DFT results

[r2SCAN] reduced-density amorphous InGaZnO4 (ρ = 5.24 g cm⁻³), Zn atom (bonded to 4 O; 3.36 Å from the defect) at an O vacancy (charge +2; the missing O was bonded to 1 Ga and 2 Zn; nearest metals Zn at 2.1 Å, Zn at 3.1 Å, Zn at 3.3 Å, Zn at 3.4 Å and In at 3.4 Å) (remark: not checked against measurements; a learned potential made the glass; includes a lasting rearrangement of the glass; without the cell's charged background, about 0.2 eV higher per unit of positive charge; with the core hole its sign may differ): initial-state Zn 1s binding-energy shift (relative to its element's mean in the defect-free film) = 0.22 eV, initial-state Zn 1s binding-energy shift (relative to the same atom without the defect) = 0.29 eV
[r2SCAN] amorphous In-Zn oxide (In:Zn = 1:5), Zn atom (bonded to 4 O; 2.54 Å from the defect) at interstitial H (charge -1; as a hydroxyl; nearest metals Zn at 2.3 Å, Zn at 2.4 Å, Zn at 2.4 Å, Zn at 2.5 Å and In at 2.8 Å) (remark: not checked against measurements; a learned potential made the glass; it may ionize in a larger cell; metals trap two of the electrons, and in HSE06 such forms are almost never as stable as charge +1; without the cell's charged background, about 0.2 eV higher per unit of positive charge; with the core hole its sign may differ): initial-state Zn 1s binding-energy shift (relative to its element's mean in the defect-free film) = 0.59 eV, initial-state Zn 1s binding-energy shift (relative to the same atom without the defect) = 0.22 eV
[r2SCAN] amorphous 1:3:6 indium-gallium-zinc oxide, Zn atom (with a share of the trapped electrons; neighbours O at 1.89 and 1.97 Å; nearest metal Ga at 2.37 Å; 2.52 Å from the defect) at an O vacancy holding one H (charge -1; as H on metal; the missing O was bonded to 2 Ga and 1 Zn; nearest metals Ga at 1.8 Å, Zn at 2.0 Å, Ga at 2.4 Å, Zn at 2.5 Å and Zn at 3.1 Å) (remark: not checked against measurements; a learned potential made the glass; it may ionize in a larger cell; metals trap two of the electrons, and in HSE06 such forms are almost never as stable as charge +1; without the cell's charged background, about 0.2 eV higher per unit of positive charge; with the core hole its sign may differ): initial-state Zn 1s binding-energy shift (relative to its element's mean in the defect-free film) = 0.52 eV, initial-state Zn 1s binding-energy shift (relative to the same atom without the defect) = -0.20 eV
[r2SCAN] amorphous GaZnO_x (Ga/Zn = 1/1), Zn atom (bonded to 5 O; 3.43 Å from the defect) at interstitial H (charge -1; as a hydroxyl; nearest metals Ga at 2.2 Å, Ga at 2.4 Å, Zn at 2.4 Å, Zn at 2.6 Å and Zn at 2.7 Å) (remark: not checked against measurements; a learned potential made the glass; metals trap two of the electrons, and in HSE06 such forms are almost never as stable as charge +1; includes a lasting rearrangement of the glass; without the cell's charged background, about 0.2 eV higher per unit of positive charge; with the core hole its sign may differ): initial-state Zn 1s binding-energy shift (relative to its element's mean in the defect-free film) = -0.38 eV, initial-state Zn 1s binding-energy shift (relative to the same atom without the defect) = -0.05 eV
[r2SCAN] amorphous 4:2:3 indium-gallium-zinc oxide, Zn atom (bonded to 3 O; 3.78 Å from the defect) at an O vacancy (charge 0; the missing O was bonded to 2 In and 2 Zn; nearest metals In at 2.1 Å, Zn at 2.1 Å, Zn at 2.6 Å, In at 3.2 Å and In at 3.5 Å) (remark: not checked against measurements; a learned potential made the glass; it may ionize in a larger cell; includes a lasting rearrangement of the glass; with the core hole its sign may differ): initial-state Zn 1s binding-energy shift (relative to its element's mean in the defect-free film) = 0.43 eV, initial-state Zn 1s binding-energy shift (relative to the same atom without the defect) = -0.10 eV
[r2SCAN] amorphous 1:1:4 indium-gallium-zinc oxide, Zn atom (bonded to 4 O; 3.69 Å from the defect) at interstitial H (charge -1; as a hydroxyl; nearest metals Zn at 2.4 Å, Zn at 2.4 Å, Ga at 3.1 Å, In at 3.4 Å and Ga at 3.4 Å) (remark: not checked against measurements; a learned potential made the glass; metals trap two of the electrons, and in HSE06 such forms are almost never as stable as charge +1; without the cell's charged background, about 0.2 eV higher per unit of positive charge; with the core hole its sign may differ): initial-state Zn 1s binding-energy shift (relative to its element's mean in the defect-free film) = -0.29 eV, initial-state Zn 1s binding-energy shift (relative to the same atom without the defect) = 0.13 eV
[r2SCAN] amorphous 2:1:1 indium-gallium-zinc oxide, Zn atom (neighbours O at 1.89, 1.91 and 2.06 Å; H at 1.66 Å; nearest metal In at 2.88 Å; 1.66 Å from the defect) at an O vacancy holding one H (charge -1; as H on metal; the missing O was bonded to 3 In and 1 Zn; nearest metals Ga at 1.6 Å, In at 1.7 Å, In at 2.4 Å, Zn at 3.0 Å and In at 3.6 Å) (remark: not checked against measurements; a learned potential made the glass; metals trap two of the electrons, and in HSE06 such forms are almost never as stable as charge +1; without the cell's charged background, about 0.2 eV higher per unit of positive charge; with the core hole its sign may differ): initial-state Zn 1s binding-energy shift (relative to its element's mean in the defect-free film) = 0.55 eV, initial-state Zn 1s binding-energy shift (relative to the same atom without the defect) = 0.66 eV